Computed values

* BaMn2Sn2 [#139], sheared by +1.5% between the [100] and [001] axes: DFT-PBEsol (remark: doubtful: a reported test of magnetic order or of stability may not show what is said of it; without LO-TO splitting) highest zone-center phonon 218 cm-1
* NiPt2Cu [#47]: SevenNet-0 (machine-learned potential) (remark: without LO-TO splitting) highest zone-center phonon 221 cm-1
* ordered Mg0.25Cd0.75Te [#156], uniaxial strain ∥ [1-100]: +2%, transverse dimensions constant: DFT-PBEsol (remark: without LO-TO splitting) highest zone-center phonon 249 cm-1
* Tl2ZnGeS4 [I-42m]: DFT-r2SCAN (remark: without LO-TO splitting) highest zone-center phonon 391 cm-1